Within r²SCAN, the Σ17 (223)[1-10] symmetric tilt grain boundary in CsCl-type NiAl (remark: not checked against measurements; the cut leaves faces that lie above the crystal's plain ones; may depend on the cell's size) is found to have a work of separation of 3.67 J/m².
surface decomposition of CH<sub>2</sub>NH<sub>2</sub>* to CHNH<sub>2</sub>* + H* on the Al termination of Al<sub>3</sub>Ti(110) was studied in rev-vdW-DF2 (remark: this method missed its lab check), where its activation barrier from the adsorbed reactant equals 1.00 eV.
Within HSE06 ΔSCF on r²SCAN+rVV10 geometries, an O atom (in CH2O2; bonded to C, and to Si of the surface; accepting an H bond from O) of reacted HCOOH (turned into C2H5O2 (with CH3 from the slab, on Si)) on TMS-functionalized α-cristobalite SiO<sub>2</sub>(101) with 2.4 O-TMS and 2.4 OH per nm² (adsorption density 0.61 nm⁻²) (remark: not checked against measurements; one of several forms of this termination; other products may be lower) is found to have a core-level O 1s binding-energy shift (relative to O bonded to C in gaseous HCOOH) of -1.89 eV.
Within r²SCAN+rVV10 on rescaled rev-vdW-DF2 geometries, one fluorine atom incorporated in gamma-phase TiAl at the aluminum lattice site 5.5 Å below the (110) surface terminated by aluminum (indices with respect to the four-atom unit cell, F leaves the site during geometry optimization) (remark: the same calculation in rev-vdW-DF2 missed its lab check on pure metals; the slab may have a lower magnetic state) is found to have a substitution energy (F taken from gaseous HF minus ½ H2, Al returned to solid Al) of 1.75 eV.